First-principles data

We ran HSE06 on r2SCAN geometries on C-site Ge at the (111) ESF in cubic silicon carbide (F-43m) (charge state 0) (remark: not checked against measurements) and found that its ΔE_seg (site adjacent to the fault plane, nearest position, negative = segregation favored) is -0.022 eV.
We ran r²SCAN on Rh on Mo's site at the top of the slip by 1/2[11-1] on (112) in Mo (Im-3m) (remark: not checked against measurements) and found that its ΔE_seg (site adjacent to the fault plane, nearest position, negative = segregation favored) is -0.934 eV.
When Bi substituting for N at a prismatic stacking fault (PSF) on (11-20) in hexagonal gallium nitride (P63mc) (R = 1/2[1-101], q = 0) is calculated with r²SCAN (remark: not checked against measurements), the ΔE_seg (site adjacent to the fault plane, nearest position, negative = segregation favored) is -1.330 eV.
When S on As's site at the intrinsic stacking fault on (111) in AlAs (F-43m) (charge +1) is calculated with PBEsol on r2SCAN geometries (remark: not checked against measurements), the dopant segregation energy at the site closest to the fault plane, taken from the side of the polar fault with the lower dopant energy, negative values meaning segregation is favored is 0.026 eV and the dopant segregation energy at the most favorable site near the fault, taken from the side of the polar fault with the lower dopant energy, negative values meaning segregation is favored is 0.003 eV.